| Formula | Symmetry | Theory | Remark | Result |
|---|---|---|---|---|
| K4Ag3O6 | C2/m, #12 | HSE06 | - | theoretical least direct gap 1.04 eV |
| ordered Hf0.75Ti0.25O2 | I-42m, #121 | HSE06 | - | theoretical least direct gap 5.32 eV; theoretical band gap with spin-orbit coupling 5.15 eV; theoretical least direct gap with spin-orbit coupling 5.32 eV |
| RbBaCrO4 | Pnma | HSE06 | - | theoretical least direct gap 2.15 eV |
| La3GeS6 | Cmc21, #36 | HSE06 | - | theoretical least direct gap 0.80 eV |
| KInGe2Cl8 | P-1, #2 | r²SCAN+rVV10 | - | theoretical least direct gap 3.36 eV |
| Np2Br3Cl3 | P-6 | r²SCAN+rVV10 | - | theoretical least direct gap 1.99 eV |
| Ba3RuO6 | C2/m, #12 | HSE06 | - | theoretical least direct gap 1.26 eV |
| NbF4 | I4/mmm | GW (G₀W₀@r²SCAN) | - | theoretical least direct gap 3.38 eV; theoretical band gap with spin-orbit coupling 3.17 eV; quasiparticle weight at valence top 0.72; quasiparticle weight at conduction bottom 0.74 |
| C2H3KN4O4 | P21/c | r²SCAN+rVV10 | - | theoretical least direct gap 2.40 eV |
| LaAl3(BO3)4 | R32, #155 | HSE06 | - | theoretical least direct gap 7.26 eV; theoretical band gap with spin-orbit coupling 7.07 eV |
| HfSeS | P21/m | HSE06 | - | theoretical least direct gap 1.61 eV; theoretical band gap with spin-orbit coupling 1.31 eV; theoretical least direct gap with spin-orbit coupling 1.49 eV |
| Ba5WN5 | C2/m | HSE06 | - | theoretical least direct gap 0.64 eV; theoretical band gap with spin-orbit coupling 0.53 eV; theoretical least direct gap with spin-orbit coupling 0.63 eV |
| ZnInSbF6 | P3, #143 | HSE06 | - | theoretical least direct gap 3.74 eV; theoretical band gap with spin-orbit coupling 3.46 eV; theoretical least direct gap with spin-orbit coupling 3.62 eV |
| Ba3MnS5 | I4/mcm, #140 | HSE06 | - | theoretical least direct gap 1.04 eV |
| NiCo2Ti3(PO4)6 | R3, #146 | HSE06 | - | theoretical least direct gap 3.64 eV |
| Sr2PrPaBi4 | P2/m, #10 | HSE06 | 4f levels left out | theoretical least direct gap 0.36 eV |